Computed values

Within PBE, monoclinic GeSiO4 (C2, monoclinic) (+0.75% biaxial strain in the (001) plane) is found to have a CBM effective mass of 0.59 mₑ.
Within LDA, tetragonal Li4PH (I41/a, tetragonal) is found to have a CBM effective mass of 0.33 mₑ.